1. Si(001)-2x1 with a chemisorbed Cl layer, band of the symmetric Si-Cl stretch of Cl bonded to Si (mixed with the Si-Si stretch of Si bonded to three Cl and Si; motion of the slab's own bonds; one mode per cell) at the reacting site after the step SiCl2(g) + Cl* → SiCl3* (at a surface Si atom), 2.4 nm² cell: DFT (PBEsol) (remark: the product may have lower forms; less sure, as it couples to atoms that were held) ω$_{harm}$ 384 1/cm
2. indium phosphide, (H$_\text{i}$–B$_\text{In}$) defect complex, charge -1, C3v symmetry, local vibrational mode: the 7th highest of 7 found about its light atoms, 2-fold degenerate, in a phonon gap: DFT (r2SCAN) (remark: its lab check passed, but had no case like this; the defect has a further local mode, which wasn't calculated) harmonic vibrational wavenumber 227 1/cm, ω$_{harm}$ (defect B: ¹¹B → ¹⁰B) 228 1/cm
3. hydroxylated α-cristobalite SiO$_2$(101) (single silanols, 4.9 OH/nm²), band of the antisymmetric Si-O stretch of O bonded to two Si (one mode per cell) at the reacting site before the step O-SiMe3* + InMe3 → O-InMe2* + SiMe4 (earlier: SiMe3(NMe2) binds at O-H and loses NMe2 as HNMe2), 1.6 nm² cell: rev-vdW-DF2 (remark: such values missed their lab check in r2SCAN+rVV10) ω$_{harm}$ 1042 1/cm
4. (0001)-oriented β-Si$_3$N$_4$ with 6.0 NH$_2$ and 6.0 NH surface species per nm², band of the Si-N stretch of NH2 bonded to Hf and Si (4 modes per cell) at the reacting site before the step N-H* + N-HfCl3* → (N)2HfCl2* + HCl (earlier: HfCl4 binds at N-H and loses Cl as HCl), 1.5 nm² cell: DFT (PBEsol) (remark: such values missed their lab check in r2SCAN+rVV10) harmonic band position averaged over modes with intensities as weights 785 1/cm
5. amorphous InGaZnO4 with 6.9 OH per nm², band of the O-H stretch of OH bonded to Al and In (one mode per cell) at the reacting site before the step O-H* + O-AlMe2* → (O)2AlMe* + CH4 (earlier: AlMe3 monomer binds at O-H and loses Me as CH4), 1.2 nm² cell: rev-vdW-DF2 (remark: such values missed their lab check in r2SCAN+rVV10; one small patch, and a learned potential made the glass) ω$_{harm}$ 3704 1/cm
6. zinc-blende GaAs in F-43m, Te on As's site next to interstitial H, charge 0, C3v symmetry, local vibrational mode: the 2nd highest of 2, a bend or wag of H across its bond to Ga, 2-fold degenerate: DFT (r2SCAN) harmonic vibrational wavenumber 747 1/cm, ω$_{harm}$ (64-site cell, 1 k-point) 762 1/cm, ω$_{harm}$ (defect H → D) 531 1/cm
7. cadmium telluride, (Vac$_\text{Te}$–P$_\text{Te}$) defect complex, charge +1, Cs symmetry, local vibrational mode: the 2nd highest of 4 found about its light atoms: DFT (r2SCAN) harmonic vibrational wavenumber 313 1/cm, ω$_{harm}$ (64-site cell, 1 k-point) 312 1/cm
8. OH/4H-SiC(0001) (1 ML, Si on-top sites), band of the bend of OH bonded to Si (the higher in wavenumber of 2 such; one mode per cell) at the reacting site after the step O-H* + SiMe3(NMe2) → O-SiMe3* + HNMe2, 1.0 nm² cell: DFT (PBEsol) (remark: an idealized termination; the product may have lower forms) ω$_{harm}$ 929 1/cm
9. bare Ru(0001), band of the skeletal bend at Ti bonded to three N and three Ru (one mode per cell) at the reacting site after the step Ti(NMe2)4 → Ti(NMe2)3* + NMe2*, 1.0 nm² cell: DFT (PBEsol) (remark: such values missed their lab check in r2SCAN+rVV10; the product may have lower forms) ω$_{harm}$ 317 1/cm
10. otherwise H-terminated Ge(001)-2×1, band of the wag of BH2 bonded to two Ge (one mode per cell) at the reacting site after the step B2H6(g) → BH3* + BH3(g) (at the two atoms of one dimer (bare Ge and bare Ge)), 2.6 nm² cell: DFT (PBEsol) (remark: the product may have lower forms) ω$_{harm}$ 701 1/cm
11. HfO2 in Pca21, vacancy of Hf next to interstitial H, charge -1, C1 symmetry, local vibrational mode: the highest of 3, mainly a stretch of O-H: HSE06 at r2SCAN's lattice harmonic vibrational wavenumber 3600 1/cm
12. baddeleyite (zirconia), (N$_\text{O}$–Ge$_\text{Zr}$) defect complex, charge +4, at a 3-fold site of O, C1 symmetry, local vibrational mode: the highest of 2, mainly a stretch of O-N: PBEsol at r2SCAN's lattice (remark: its lab check passed, but had no case like this) harmonic vibrational wavenumber 1235 1/cm
13. bare molybdenum (110) substrate, band of the C-C stretch of CH bonded to two C and Mo (mixed with the bend of CH bonded to two C and two Mo; the 3rd highest in wavenumber of 3 such; one mode per cell) at the reacting site after the step C5H5* → C5H4* + H* (earlier: Cp is adsorbed alone), 1.1 nm² cell: DFT (PBEsol) (remark: such values missed their lab check in r2SCAN+rVV10; the product may have lower forms) ω$_{harm}$ 1072 1/cm
14. uncovered hexagonal La$_2$O$_3$(0001), band of the symmetric Mo-O stretch of O bonded to La and Mo (one mode per cell) at the reacting site after the step MoO2Cl2 → MoO2Cl* + Cl*, 1.2 nm² cell: DFT (PBEsol) (remark: such values missed their lab check in r2SCAN+rVV10; the product may have lower forms) ω$_{harm}$ 853 1/cm
15. gallium phosphide, (Si$_\text{Ga}$–Mg$_\text{Ga}$) defect complex, charge 0, Cs symmetry, local vibrational mode: the 3rd highest of 4 found about its light atoms: HSE06 at r2SCAN's lattice ω$_{harm}$ (64-site cell, 1 k-point) 461 1/cm
16. wurtzite GaN in P63mc, Be on Ga's site, charge -1, C3v symmetry, local vibrational mode: the 2nd highest of 2, in a phonon gap: HSE06 at r2SCAN's lattice (remark: its lab check passed, but had no case like this) harmonic vibrational wavenumber 471 1/cm
17. hydroxylated alpha-Al$_2$O$_3$ (1-102) carrying 4.1 × 10¹⁴ terminal and 4.1 × 10¹⁴ bridging OH per cm², band of the bend of OH bonded to Al (4 modes per cell) at the reacting site before the step O-H* + HfCl4 → O-HfCl3* + HCl, 1.2 nm² cell: DFT (PBEsol) (remark: such values missed their lab check in r2SCAN+rVV10) harmonic band position averaged over modes with intensities as weights 750 1/cm